DFT results

## AlB$_{2}$ in No. 191
AM05 results
density of electronic states g(E) within roughly 0.2 eV on either side of the Fermi level: 0.125 states/eV per atom

## Ta2AgCo3Ni2 in Cmmm
HSE12s results
density of electronic states g(E) within roughly 0.2 eV on either side of the Fermi level: 0.274 states/eV per atom

## NbTiHfN$_{3}$ in No. 156
WC results
density of electronic states g(E) within roughly 0.2 eV on either side of the Fermi level: 0.380 states/eV per atom

## Ga$_{2}$PtLa in No. 65, ε$_{biax}$ = -4.5% in the (010) plane
rMS-RPBEl results
density of electronic states g(E) within roughly 0.2 eV on either side of the Fermi level: 0.544 states/eV per atom
energy relative to the unstrained structure: 51.00 meV per atom
average in-plane stress (tensile positive): -8.425 GPa

## CoAu$_{2}$Nb in No. 123
HSE06 hybrid DFT results
remark: doubtful: the cell isn't fully relaxed
density of electronic states g(E) within roughly 0.2 eV on either side of the Fermi level: 0.601 states/eV per atom
electron spin polarization in an energy window around E$_{F}$: 15.61 %
largest on-site spin moment: 2.477 μ_B

## MoCr$_{3}$Nb$_{2}$ in No. 166
r2SCAN+rVV10 results
density of electronic states g(E) within roughly 0.2 eV on either side of the Fermi level: 1.052 states/eV per atom

## Ag$_{4}$Mo in No. 139, lattice parameters set to MoPt$_{4}$ values
PBEsol+D3(BJ)-ATM results
remark: doubtful
density of electronic states g(E) within roughly 0.2 eV on either side of the Fermi level: 0.397 states/eV per atom

## Ga$_{2}$Fe$_{6}$N in No. 123, ε$_{biax}$ = +0.8% in the (001) plane
r2SCAN meta-GGA results
density of electronic states g(E) within roughly 0.2 eV on either side of the Fermi level: 0.555 states/eV per atom
electron spin polarization in an energy window around E$_{F}$: -48.98 %
largest on-site spin moment: 2.706 μ_B

## Mn$_{3}$Ge in No. 194
DFT (PBEsol) results
density of electronic states g(E) within roughly 0.2 eV on either side of the Fermi level: 1.285 states/eV per atom
electron spin polarization in an energy window around E$_{F}$: 51.72 %
largest on-site spin moment: 1.461 μ_B
MAE per atom (> 0 for easy axis): -0.152 meV per atom
K$_{MCA}$ (> 0 for an easy axis): -2.121 MJ/m³
orbital magnetic moment μ$_{L}$ of the most magnetic species: 0.013 μ_B
experiment: ordered moment 2.4 μB (D0_19, for Mn, 77 K, composition Mn3.4Ge); Mn3Ge (D0_22, I4/mmm): magnetic anisotropy constant 0.91 MJ/m³ (298 K)

## Zr2GaSe4 in P2/m
MGGAC results
density of electronic states g(E) within roughly 0.2 eV on either side of the Fermi level: 0.375 states/eV per atom

## CuO2F in C2221, -3% biaxial strain in the (001) plane
vdW-DF-C09 results
density of electronic states g(E) within roughly 0.2 eV on either side of the Fermi level: 0.240 states/eV per atom
energy relative to the unstrained structure: 8.211 meV per atom
average in-plane stress (tensile positive): -4.612 GPa

## GeTe in No. 51
r2SCAN+rVV10 results
density of electronic states g(E) within roughly 0.2 eV on either side of the Fermi level: 0.213 states/eV per atom
average v$_{F}$: 4.542 10⁵ m/s

## L21 Co$_{2}$MnGe, ε$_{biax}$ = +1.5% in the (001) plane
r2SCAN meta-GGA results
density of electronic states g(E) within roughly 0.2 eV on either side of the Fermi level: 0.338 states/eV per atom
average v$_{F}$: 5.178 10⁵ m/s
electron spin polarization in an energy window around E$_{F}$: 73.92 %
largest on-site spin moment: 3.268 μ_B
orbital magnetic moment μ$_{L}$ of the most magnetic species: 0.012 μ_B
energy relative to the unstrained structure: 4.566 meV per atom
experiment: unstrained Co2MnGe (L21, Fm-3m): ordered moment 3.6 μB (for Mn)

## PdAg$_{3}$La$_{2}$ in No. 25, lattice parameters set to La$_{2}$Ag$_{3}$Ni values
AM05 results
density of electronic states g(E) within roughly 0.2 eV on either side of the Fermi level: 0.744 states/eV per atom

## EuNiSnGe2 in I4mm, on the lattice of CaNiSnGe2
r2SCAN meta-GGA results
density of electronic states g(E) within roughly 0.2 eV on either side of the Fermi level: 0.464 states/eV per atom
electron spin polarization in an energy window around E$_{F}$: 32.77 %
largest on-site spin moment: 6.483 μ_B

## PdY$_{8}$ in No. 189, ε$_{biax}$ = -0.8% in the (0001) plane
DFT (PBEsol) results
density of electronic states g(E) within roughly 0.2 eV on either side of the Fermi level: 1.244 states/eV per atom
energy relative to the unstrained structure: 0.893 meV per atom
average in-plane stress (tensile positive): -0.682 GPa